LAK on r²SCAN geometries run on amorphous In-Ga-Zn oxide (In:Ga:Zn = 1:3:6), Zn atom (bonded to 4 O; 2.94 Å from the defect) at interstitial H (charge +1; as a hydroxyl; nearest metals Zn at 2.4 Å, Zn at 2.4 Å, Zn at 2.5 Å, In at 2.8 Å and Ga at 2.8 Å) (remark: such values missed their lab check; a learned potential made the glass; includes a lasting rearrangement of the glass; the sign means little, as η is near 1) finished: ⁶⁷Zn quadrupolar coupling constant C_Q = -14.4 MHz
r2SCAN run on amorphous oxide of Ga and Zn in the atomic ratio 1:1, Zn atom (bonded to 3 O and 1 H; to 3 O without the defect; 1.70 Å from the defect) at an O vacancy with one H 2.8 Å away (charge -1; as H on metal; the missing O was bonded to 2 Ga and 1 Zn; the metals nearest to the vacant site are Ga at 1.5 Å, Zn at 1.9 Å, Ga at 2.1 Å, Zn at 3.3 Å and Ga at 3.4 Å) (remark: such values missed their lab check; a learned potential made the glass; metals trap two of the electrons) finished: ⁶⁷Zn quadrupolar coupling constant C_Q = -19.3 MHz, quadrupolar asymmetry parameter ηQ = 0.16
r2SCAN run on amorphous oxide of Ga and Zn in the atomic ratio 1:2, Zn atom (bonded to 3 O and 1 H; to 4 O without the defect; 1.90 Å from the defect) at an O vacancy holding one H (charge +1; as H on metal; the missing O was bonded to 1 Ga and 2 Zn; nearest metals Ga at 1.7 Å, Zn at 2.0 Å, Zn at 2.1 Å, Ga at 3.0 Å and Zn at 3.4 Å) (remark: such values missed their lab check; a learned potential made the glass) finished: ⁶⁷Zn quadrupolar coupling constant C_Q = -37.8 MHz, quadrupolar asymmetry parameter ηQ = 0.81
LAK on r²SCAN geometries run on amorphous In-Zn oxide (In:Zn = 1:1), Zn atom (bonded to 4 O at 1.93 to 2.08 Å), defect-free, quenched sample 7 (remark: such values missed their lab check; a learned potential made the glass) finished: ⁶⁷Zn quadrupolar coupling constant C_Q = 21.9 MHz
r2SCAN run on amorphous oxide of In and Zn in the atomic ratio 2:1, Zn atom (bonded to 4 O; 3.34 Å from the defect) at an O vacancy holding one H (charge -1; as H on metal; the missing O was bonded to 2 In and 2 Zn; nearest metals Zn at 1.8 Å, In at 1.8 Å, Zn at 2.3 Å, In at 2.3 Å and Zn at 3.3 Å) (remark: such values missed their lab check; a learned potential made the glass; the structure isn't a minimum in HSE06; it may ionize in a larger cell; metals trap two of the electrons, and in HSE06 such forms are almost never as stable as charge +1; the sign means little, as η is near 1) finished: ⁶⁷Zn quadrupolar coupling constant C_Q = 21.7 MHz, quadrupolar asymmetry parameter ηQ = 0.95
HSE06 on r²SCAN geometries run on amorphous oxide of In and Zn in the atomic ratio 1:5, Zn atom (bonded to 4 O; 3.05 Å from the defect) at an O vacancy holding one H (charge -1; as H on metal; the missing O was bonded to 1 In and 3 Zn; nearest metals Zn at 1.8 Å, Zn at 2.0 Å, Zn at 2.2 Å, In at 2.7 Å and Zn at 3.0 Å) (remark: such values missed their lab check; a learned potential made the glass; it may ionize in a larger cell; metals trap two of the electrons, and in HSE06 such forms are almost never as stable as charge +1; includes a lasting rearrangement of the glass) finished: ⁶⁷Zn quadrupolar coupling constant C_Q = 28.4 MHz
r2SCAN run on In-Ga-Zn oxide (amorphous, 2:1:3 metal atomic ratio), Zn atom (bonded to 4 O; 2.31 Å from the defect) at an O vacancy holding two H (charge +2; as one H on metal and a hydroxyl; the missing O was bonded to 4 In; nearest metals In at 2.2 Å, In at 2.2 Å, In at 2.5 Å, Zn at 3.0 Å and In at 3.1 Å) (remark: such values missed their lab check; a learned potential made the glass; includes a lasting rearrangement of the glass) finished: ⁶⁷Zn quadrupolar coupling constant C_Q = 24.0 MHz, quadrupolar asymmetry parameter ηQ = 0.52
r2SCAN run on In-Ga-Zn oxide (amorphous, 4:2:3 metal atomic ratio), Zn atom (bonded to 4 O; 3.70 Å from the defect) at an O vacancy holding one H (charge -1; as H on metal; the missing O was bonded to 1 In, 1 Ga and 2 Zn; nearest metals Zn at 1.6 Å, Ga at 1.7 Å, Zn at 2.0 Å, In at 2.6 Å and Zn at 3.2 Å) (remark: such values missed their lab check; a learned potential made the glass; it may ionize in a larger cell; metals trap two of the electrons, and in HSE06 such forms are almost never as stable as charge +1) finished: ⁶⁷Zn quadrupolar coupling constant C_Q = 23.7 MHz, quadrupolar asymmetry parameter ηQ = 0.76
LAK on r²SCAN geometries run on In-Ga-Zn oxide (amorphous, 2:1:2 metal atomic ratio), Zn atom (bonded to 4 O at 1.94 to 2.01 Å), defect-free, quenched sample 6 (remark: such values missed their lab check; a learned potential made the glass) finished: ⁶⁷Zn quadrupolar coupling constant C_Q = 11.5 MHz
LAK on r²SCAN geometries run on In-Ga-Zn oxide (amorphous, 5:1:3 metal atomic ratio), Zn atom (bonded to 4 O; 3.91 Å from the defect) at an O vacancy (charge +2; the missing O was bonded to 1 In and 3 Zn; nearest metals Zn at 2.2 Å, In at 2.2 Å, Zn at 2.3 Å, Zn at 2.3 Å and In at 2.8 Å) (remark: such values missed their lab check; a learned potential made the glass) finished: ⁶⁷Zn quadrupolar coupling constant C_Q = -21.6 MHz
HSE06 on r²SCAN geometries run on amorphous oxide of In and Zn in the atomic ratio 1:2, Zn atom (bonded to 4 O; 3.95 Å from the defect) at an O vacancy with one H 2.9 Å away (charge -1; as H on metal; the missing O was bonded to 4 Zn; the metals nearest to the vacant site are Zn at 1.5 Å, Zn at 1.6 Å, Zn at 1.8 Å, Zn at 2.3 Å and Zn at 3.2 Å) (remark: such values missed their lab check; a learned potential made the glass; it may ionize in a larger cell; metals trap two of the electrons, and in HSE06 such forms are almost never as stable as charge +1) finished: ⁶⁷Zn quadrupolar coupling constant C_Q = -31.0 MHz
LAK on r²SCAN geometries run on In-Ga-Zn oxide (amorphous, 3:1:1 metal atomic ratio), Zn atom (bonded to 4 O at 1.91 to 2.02 Å), defect-free, quenched sample 6 (remark: such values missed their lab check; a learned potential made the glass) finished: ⁶⁷Zn quadrupolar coupling constant C_Q = 16.2 MHz
LAK on r²SCAN geometries run on In-Ga-Zn oxide (amorphous, 1:3:2 metal atomic ratio), Zn atom (bonded to 4 O; 2.36 Å from the defect) at interstitial H (charge +1; as a hydroxyl; nearest metals Ga at 2.3 Å, Zn at 2.4 Å, Zn at 2.4 Å, Ga at 2.7 Å and Zn at 2.7 Å) (remark: such values missed their lab check; a learned potential made the glass) finished: ⁶⁷Zn quadrupolar coupling constant C_Q = 21.4 MHz
r2SCAN run on amorphous oxide of In and Zn in the atomic ratio 5:1, Zn atom (bonded to 4 O; 2.98 Å from the defect) at interstitial H (charge -1; as H on metal; nearest metals In at 1.9 Å, In at 2.0 Å, In at 2.8 Å, Zn at 3.0 Å and In at 3.2 Å) (remark: such values missed their lab check; a learned potential made the glass; usually not the lowest form at this charge; includes a lasting rearrangement of the glass) finished: ⁶⁷Zn quadrupolar coupling constant C_Q = -21.0 MHz, quadrupolar asymmetry parameter ηQ = 0.69
r2SCAN run on amorphous oxide of Ga and Zn in the atomic ratio 1:5, Zn atom (bonded to 5 O; 2.89 Å from the defect) at interstitial H (charge -1; as H on metal; nearest metals Zn at 1.6 Å, Zn at 1.7 Å, Zn at 2.7 Å, Zn at 2.9 Å and Zn at 3.0 Å) (remark: such values missed their lab check; a learned potential made the glass; usually not the lowest form at this charge; includes a lasting rearrangement of the glass; the sign means little, as η is near 1) finished: ⁶⁷Zn quadrupolar coupling constant C_Q = -7.3 MHz, quadrupolar asymmetry parameter ηQ = 0.90
r²SCAN with semicore states run on amorphous oxide of In and Zn in the atomic ratio 1:3, Zn atom (bonded to 4 O at 1.89 to 2.07 Å), defect-free, quenched sample 5 (remark: such values missed their lab check; a learned potential made the glass; the sign means little, as η is near 1) finished: ⁶⁷Zn quadrupolar coupling constant C_Q = 19.1 MHz
r²SCAN with semicore states run on amorphous oxide of Ga and Zn in the atomic ratio 2:1, Zn atom (bonded to 5 O at 1.99 to 2.20 Å), defect-free, quenched sample 5 (remark: such values missed their lab check; a learned potential made the glass) finished: ⁶⁷Zn quadrupolar coupling constant C_Q = -12.7 MHz
r2SCAN run on amorphous In-Ga-Zn oxide (In:Ga:Zn = 1:1:2), Zn atom (bonded to 4 O; 3.36 Å from the defect) at an O vacancy holding two H (charge 0; as two H on metals; the missing O was bonded to 2 In and 2 Zn; nearest metals Zn at 1.8 Å, In at 2.2 Å, In at 2.4 Å, Zn at 2.6 Å and Ga at 3.3 Å) (remark: such values missed their lab check; a learned potential made the glass) finished: ⁶⁷Zn quadrupolar coupling constant C_Q = -11.5 MHz, quadrupolar asymmetry parameter ηQ = 0.78
HSE06 on r²SCAN geometries run on In-Ga-Zn oxide (amorphous, 4:1:1 metal atomic ratio), Zn atom (bonded to 5 O; to 4 O without the defect; 3.35 Å from the defect) at interstitial H (charge -1; as a hydroxyl; nearest metals Zn at 2.4 Å, In at 2.7 Å, In at 3.1 Å, Ga at 3.1 Å and Ga at 3.2 Å) (remark: such values missed their lab check; a learned potential made the glass; it may ionize in a larger cell; metals trap two of the electrons, and in HSE06 such forms are almost never as stable as charge +1; includes a lasting rearrangement of the glass) finished: ⁶⁷Zn quadrupolar coupling constant C_Q = 16.1 MHz
HSE06 on r²SCAN geometries run on In-Ga-Zn oxide (amorphous, 1:4:1 metal atomic ratio), Zn atom (bonded to 5 O; 2.54 Å from the defect) at interstitial H (charge +1; as a hydroxyl; nearest metals Zn at 2.5 Å, Ga at 2.5 Å, Ga at 2.6 Å, Zn at 2.6 Å and Ga at 2.7 Å) (remark: such values missed their lab check; a learned potential made the glass; the sign means little, as η is near 1) finished: ⁶⁷Zn quadrupolar coupling constant C_Q = -20.8 MHz
LAK on r²SCAN geometries run on amorphous InGaZnO₄ with a low mass density of 5.24 g cm⁻³, Zn atom (neighbours O at 1.93 and 1.96 Å; H at 1.62 Å; nearest metal Ga at 2.65 Å; 1.59 Å from the defect) at an O vacancy with one H 2.4 Å away (charge -1; as H on metal; the missing O was bonded to 1 Ga and 2 Zn; the metals nearest to the vacant site are Zn at 1.5 Å, Ga at 1.6 Å, Zn at 1.6 Å, Zn at 3.5 Å and Ga at 3.6 Å) (remark: such values missed their lab check; a learned potential made the glass; metals trap two of the electrons, and in HSE06 such forms are almost never as stable as charge +1) finished: ⁶⁷Zn quadrupolar coupling constant C_Q = 16.9 MHz, quadrupolar asymmetry parameter ηQ = 0.69